Within r2SCAN molecular dynamics, the recoil ejection of H2O from the surface of rearranged form of bare monoclinic HfO2(001), then modified (added HCl: 11.4 per nm²) (T = 0 K, supercell area 1.06 nm², outward normal recoil of the whole H2O species, with its O atom 2.31 Å deeper than the topmost atom and 1 O–Hf bond to the surface) (remark: not checked against measurements; may be off, as the trajectory didn't conserve energy well) is found to have an outward translational energy of desorbed H2O (estimated, 1.796 eV recoil) of 0.03 eV.